DFT results

formula & space group & functional & result \\
\hline
Cr1 O3 Sm1 & Pnma & r²SCAN+U & electron effective mass along the c axis 1.2 mₑ; electron m* (∥ a) 1.2 mₑ; conduction-band effective mass along b 1.2 mₑ \\
K2SrUCl8 & P2/m & r²SCAN+U & conduction-band effective mass along b 29 mₑ \\
C9H4MnN2O4 & P21/c & r²SCAN+rVV10 & conduction-band effective mass along b 6.5 mₑ; electron effective mass at 14° from the normal to the bc plane 7.5 mₑ \\
Ba1 P6 Pt4 & C2/c & r²SCAN & effective mass of electrons at an angle of 12° to the normal of the ab plane 0.18 mₑ; conduction-band effective mass along b 0.45 mₑ; electron effective mass at 12° from the a axis 0.49 mₑ \\